Calculated properties

Formula & Symmetry & System & Method & Result \\
\hline
intermetallic MnFe$_{11}$Pt$_2$Pd$_2$ & Amm2, No. 38 & -2.4% isotropic strain within the (100) plane & GGA-PBEsol & density of electronic states g(E) within roughly 0.4 eV on either side of the Fermi level 1.101 states/eV per atom; spin polarisation of the electronic states near the Fermi level -31.08 %; maximum local spin moment 3.135 μB; E$_{strained}$ − E$_{unstrained}$ 10.57 meV/atom; average in-plane stress (tensile positive) -5.894 GPa \\
BaSr$_2$O$_3$ (barium strontium oxide) & C2/m, No. 12 & - & r²SCAN & relative energy E$_{rel}$ (reference: Immm ordering) -1.883 meV/atom \\